compound  space group  functional  lowest ω_opt(Γ) (< 0 if imaginary) [cm^-1]
intermetallic Sc3RuAg2  P4/mmm  PET-OMAD-S (machine-learned potential)  78.20